formula; space group; case; functional; result
lithium magnesium titanium oxide Li2MgTiO4; C2/m, no. 12; -; r2SCAN+U; density 3.44 g/cm³
magnesium tungsten molybdenum nitride Mg3W2Mo3N10; P6_3/mmc, no. 194; -; hybrid DFT (HSE06); computed least direct gap 1.25 eV
copper zinc gallium sulfide CuZn2GaS4; I-4, no. 82; temperature: 300; DFT (r2SCAN); lattice thermal conductivity along c at 300 K by the Boltzmann equation in r2SCAN 15.83 W/(m K)
Y4ZrN3Cl4; R-3m; -; r2SCAN+D4; formation energy -2.23 eV/atom